DFT results

With r2SCAN meta-GGA, we obtain for a (11-20) slab of cesium rhenium chloride CsReCl6 (No. 148) (4.7 Å thin film) an E_surf of 0.06 J m-2. Calculations on a (100) slab of intermetallic Pt4NiGa (No. 65) (7.8 Å thin film) with r2SCAN meta-GGA yield an E_surf of 1.99 J m-2. Calculations on a (100) slab of CaPdBN (No. 129) (5.6 Å thin film) with PET-MAD-S 1.6 (machine-learned potential) yield an E_surf of 1.36 J m-2. Calculations on a (111) slab of cesium neptunium bromide Cs2NpBr6 (No. 225) (6.3 Å thin film) with r2SCAN meta-GGA (remark: doubtful: it includes the strain energy of another functional's geometry) yield an E_surf of 0.00 J m-2. Calculations on a (10-10) slab of intermetallic Mg3Y3AgZn2 (No. 189) (6.5 Å thin film) with HSE06 hybrid DFT (remark: doubtful: it includes the strain energy of another functional's geometry) yield an E_surf of 1.26 J m-2. Calculations on a (001) slab of intermetallic Ta6RhPt5 (No. 71) (17.8 Å thin film) with r2SCAN meta-GGA yield an E_surf of 2.75 J m-2. With r2SCAN meta-GGA, we obtain for the (010) surface of HfZrW2C4 (C2/m) (6.3 Å film) an E_surf of 3.02 J m-2. Calculations on a (010) slab of zirconium titanium germanide Zr2Ti3Ge4 (No. 14) (6.9 Å thin film) with DFT (PBEsol) yield an E_surf of 2.31 J m-2. Calculations on a (010) slab of Cr2Ag2SbS6 (No. 12) (5.4 Å thin film) with DFT-LDA (remark: doubtful: it includes the strain energy of another functional's geometry) yield an E_surf of 0.76 J m-2. Calculations on the (11-20) surface of Ni3Ga2Al (P-3m1) (8.1 Å film) with r²SCAN+rVV10 yield an E_surf of 1.66 J m-2. With rVV10, we obtain for a (001) slab of intermetallic UBi2 (No. 129) (8.8 Å thin film) (remark: not the ground state; doubtful: it includes the strain energy of another functional's geometry) an E_surf of 0.60 J m-2. Calculations on a (10-10) slab of intermetallic WNi2 (No. 191) (7.0 Å thin film) with HSE06 hybrid DFT (remark: doubtful: it includes the strain energy of another functional's geometry) yield an E_surf of 2.80 J m-2. With r2SCAN meta-GGA, we obtain for the (10-10) surface of Hf2CrB6 (P6/mmm) (9.2 Å film) (remark: doubtful: it includes the strain energy of another functional's geometry) an E_surf of 3.15 J m-2. Calculations on a (100) slab of NaNpCO5 (No. 31) (4.9 Å thin film) with DFT (PBEsol) yield an E_surf of 0.70 J m-2. With r2SCAN meta-GGA, we obtain for the (010) surface of Y2BiSbO8 (Cmmm) (7.2 Å film) an E_surf of 0.65 J m-2. With BEEF-vdW, we obtain for a (10-11) slab of intermetallic Pd4Ag (No. 166) (9.5 Å thin film) (remark: doubtful: it includes the strain energy of another functional's geometry) an E_surf of 1.38 J m-2.